Crystal	Space group	Case	Theory	Remark	Result
α-quartz SiO2	P3221	S on O's site next to interstitial H	PBE0	the host may rearrange around S_O–H_i(+2)	E_bind (positive = bound) for S_O^{•} + H_i^{•} ⇌ (S_O-H_i)^{••} -1.03 eV
ordered Hf0.75Zr0.25O2	No. 1	native oxygen interstitial	HSE	-	(0/+) charge transition level above the VBM 0.48 eV; donor ionization energy (0/+) 5.30 eV; (2-/0) charge transition level above the VBM 2.33 eV; (2-/0) charge transition level below the CBM 3.45 eV
Ta3Pd2	I4/mmm	(101) surface, ending in Pd over Ta and Ta	r²SCAN	-	work function 4.2 eV
BaSrMgSi2O7	No. 4	silicon vacancy, site at 0.44 0.47 0.6, multiplicity 2, Wyckoff letter a	r2SCAN with HSE06 band edges	-	ZPL position for hole capture by a center of charge -2 3.49 eV; relaxation energy for hole capture in charge state -2 1.27 eV; average vibrational quantum for hole capture by a center of charge -2 43 meV; classical nonradiative hole-trapping barrier (defect charge -2 before capture) 0.98 eV; free-to-bound emission peak (radiative hole capture, initial q = -2) 2.23 eV; luminescence band width at room temperature for capture of a hole by the defect with charge -2 0.67 eV
InGeAsS	No. 156	-	r2SCAN+rVV10	-	layer strain upon isolation from the bulk -0.4 %; repeat distance per layer in the bulk 7.98 Å; shortest interlayer contact 3.76 Å
Ti3Rh2In3	No. 189	isolated W solute atom	r²SCAN	it replaces Rh	ΔH_sol at saturation 1.15 eV; volume change ΔV 4.6 Å³ per solute atom
Pb3ZrTi2O9	No. 25	thallium on the lead site, Wyckoff position 2g (0, 0.33, 0.0), chemical potential limit giving the lowest defect formation energy	r2SCAN with HSE06 band edges	-	E_f(q = +1, EF = E_VBM) 0.23 eV; E_f(q = -1, EF = E_VBM) 1.64 eV
ordered ZnTe0.5Se0.5	No. 122	fluorine on the selenium site	r2SCAN+rVV10 with HSE06 band edges	-	(-/+) charge transition level above the VBM 1.40 eV; (-/+) charge transition level below the CBM 0.89 eV
Nd2Pt2O7	No. 227	(331) facet, top layer 2 O, then NdPt (out of NdPt3) and 2 O, from the bulk band edges	HSE	4f levels left out	ionization potential 6.0 eV
BaZn2Si2O7	No. 63	aluminum on the silicon site	r2SCAN with HSE06 band edges	further charges may be stable	acceptor ionization energy (-/0) 1.74 eV; (-/0) charge transition level below the CBM 3.53 eV
Hf2(CN2)N2	No. 164	(0001) facet, top layer N, then Hf, from the bulk band edges	HSE	-	ionization potential 7.1 eV
In2GeSe	No. 122	selenium vacancy	r2SCAN+rVV10 with HSE06 band edges	-	(0/2+) charge transition level above the VBM 0.22 eV; (0/2+) charge transition level below the CBM 0.27 eV